one In atom replacing Al in the vicinity of the bixbyite-type In2O3(001)/amorphous Al2O3 interface, a-Al2O3 side, 1.4 Å from interface 1, site with 4 O nearest neighbors; r2SCAN (remark: one site in one model; shallow levels aren't counted); stable net charge for EF anywhere between Ev and Ec of bixbyite In2O3 0.00 e